First-principles data

DFT (r2SCAN) run on Hf2N2S in Immm, -2.4% uniaxial strain along [010] finished: average volume per atom = 16.3 Å^3/atom